DFT results

| Formula | Space group | Case | Theory | Remark | ΔE_sub [eV] |
|---|---|---|---|---|---|
| Ba2WO5 | Pnma | Se dopant on an O site (site 3 of 4), 1/20 substitution | SOGGA | doubtful: it includes the strain energy of another functional's geometry | 3.95 |